| formula | space group | theory | ΔEf [eV/atom] |
|---|---|---|---|
| Ag2BLi6 | Fm-3m | optB86b-vdW | 0.18 |
| Sn7Si5C2 | R3m | optPBE-vdW | 0.51 |
| CaNi2PdZn2 | P-3m1 | RPA@r²SCAN | -0.26 |
| B2InN2P | P3m1 | r²SCAN+D3(BJ)-ATM | 0.12 |